Simulation summary

[PBE0] ordered Al0.25In0.75Sb [#215] (remark: doubtful: it includes the strain energy of another functional's geometry): energy relative to the composition-weighted average of InSb and AlSb in their F-43m forms = 4.564 meV per atom